With r2SCAN+rVV10, we obtain for a freestanding (101)-oriented Hf₀.₅Zr₀.₅O₂ thin film 8 cation layers thick, cut from the ferroelectric orthorhombic Pca2_1 phase (polar axis c, Hf and Zr in alternate planes, with 1 × (O replaced by NH) on each face per 37 Å² cell) (remark: the same calculation in HSE06 missed its lab check; sensitive to the arrangement of H; the k-mesh can miss a band edge) a bulk-referenced ionization potential of the positively polarized surface of 5.40 eV and an E_vac − E_VBM(bulk) at the negative polar surface of 6.99 eV. With one-shot HSE06 on r2SCAN+rVV10 orbitals and geometries, we obtain for a free-standing (001) film of 8 cation layers cut from tetragonal (P42/nmc) HfO2 (indexed on a 3.6 × 3.6 × 5.2 Å cell, with 2 H2O taken up on each face per 25 Å² cell) (remark: not checked against measurements; it may have no barrier to the lower form; sensitive to the arrangement of H; only metastable; the k-mesh can miss a band edge) an IP (average of both sides) of 7.29 eV, a mean of the top- and bottom-surface EAs of 1.21 eV and a calculated bandgap energy (counting any surface states) of 6.1 eV. Calculations on a freestanding (101)-oriented ZrO₂ thin film 8 cation layers thick, cut from the ferroelectric orthorhombic Pca2_1 phase (polar axis c, with 1 × (O replaced by N on the positive face and O replaced by F on the negative face) per 37 Å² cell) with HSE06 on r2SCAN+rVV10 geometries (remark: not checked against measurements; the k-mesh can miss a band edge) yield an ionisation potential at the positive polar surface of 6.53 eV, an ionization energy of the negative polar surface of 7.44 eV, an EA (positive polar face) of 2.01 eV, an Eea (negatively polarised face) of 2.91 eV and a calculated bandgap energy (counting any surface states) of 4.5 eV.